When layered hexagonal phase of GaN with a dysprosium cation fraction of 4.17%, constrained to stay flat (0 GPa, Ga$_{46}$Dy$_2$N$_{48}$ quasirandom supercell, single configuration) is calculated with r2SCAN+rVV10 (remark: not checked against measurements), the unit-cell parameter a is 3.332 Å and the c-axis lattice constant is 4.708 Å.

When layered hexagonal phase of ZnO with a calcium cation fraction of 16.7%, constrained to stay flat (0 GPa, Zn$_{40}$Ca$_8$O$_{48}$ quasirandom supercell, single configuration) is calculated with PBEsol (remark: not checked against measurements), the unit-cell parameter a is 3.490 Å and the c-axis lattice constant is 4.545 Å.

We ran r2SCAN+rVV10 on wurtzite-structure ZnS with 4.17% of its cation sites occupied by Ca (0 GPa, Zn$_{46}$Ca$_2$S$_{48}$ quasirandom supercell, single configuration) (remark: not checked against measurements) and found that its unit-cell parameter a is 3.820 Å and its c-axis lattice constant is 6.252 Å.

When rs-Zn$_{0.67}$Mg$_{0.33}$O with 4.17% Al and 2.08% charge-compensating vacancies on the cation sites (0 GPa, Zn$_{29}$Mg$_{16}$Al$_2$O$_{48}$ quasirandom supercell, single configuration) is calculated with PBEsol (remark: not checked against measurements), the unit-cell parameter a is 4.237 Å.

When Mg+Sn co-substituted AlN in the zinc blende structure (cation site fractions: Mg 8.33%, Sn 8.33%) (0 GPa, Al$_{40}$Mg$_4$Sn$_4$N$_{48}$ quasirandom supercell, single configuration) is calculated with r2SCAN (remark: not checked against measurements), the unit-cell parameter a is 4.442 Å.

We ran r2SCAN+rVV10 on layered hexagonal (held flat) Al0.75Sc0.25N with Si on 6.25% of the cation sites and compensating vacancies on 2.08% of the cation sites (clamped to the wurtzite phase's (0001) plane at -2% biaxial strain, one quasi-random Al32Sc12Si3N48 cell) (remark: not checked against measurements) and found that its unit-cell parameter a is 3.148 Å and its c-axis lattice constant is 4.627 Å.

We ran HSE06 on vacancy-compensated Ho-doped Pca2₁ ZrO$_2$, Ho on 18.8% of cation sites and vacancies on 4.69% of O sites (0 GPa, Zr$_{26}$Ho$_6$O$_{61}$ quasirandom supercell, single configuration) (remark: not checked against measurements; the polar phase is strongly distorted; a more distorted form of the stress-free polar phase is lower) and found that its unit-cell parameter a is 5.247 Å, its unit-cell parameter b is 5.126 Å and its c-axis lattice constant is 5.162 Å.

We ran r2SCAN+rVV10 on layered hexagonal (held flat) AlN with Hf on 6.25% of the cation sites and compensating vacancies on 2.08% of the cation sites (clamped to the wurtzite phase's (0001) plane at +2% biaxial strain, one quasi-random Al44Hf3N48 cell) (remark: not checked against measurements) and found that its unit-cell parameter a is 3.201 Å and its c-axis lattice constant is 4.372 Å.

When w-AlN with 25% of the cation sites occupied by Mg and 25% by Hf (dopants filling adjacent c-planes in sequence) (no external stress, supercell composition Al$_{24}$Mg$_{12}$Hf$_{12}$N$_{48}$) is calculated with PBEsol (remark: not checked against measurements), the unit-cell parameter a is 3.270 Å and the c-axis lattice constant is 5.230 Å.

We ran r2SCAN+rVV10 on ZrO$_2$:(Sc,H) in the polar Pca2₁ phase, 6.25% cation-site Sc and 3.12% anion-site H (0 GPa, Zr$_{30}$Sc$_2$O$_{62}$H$_2$ quasirandom supercell, single configuration) (remark: not checked against measurements) and found that its unit-cell parameter a is 5.259 Å, its unit-cell parameter b is 5.056 Å and its c-axis lattice constant is 5.085 Å.

We ran r2SCAN+rVV10 on rock salt ZnO with Al on 8.33% of the cation sites and compensating vacancies on 4.17% of the cation sites (stress-free, one quasi-random Zn42Al4O48 cell) and found that its unit-cell parameter a is 4.229 Å.

When Zn/Ge co-doped rocksalt AlN with 25% Zn and 25% Ge on the cation sites (0 GPa, Al$_{24}$Zn$_{12}$Ge$_{12}$N$_{48}$ quasirandom supercell, single configuration) is calculated with PBEsol (remark: not checked against measurements), the unit-cell parameter a is 4.148 Å.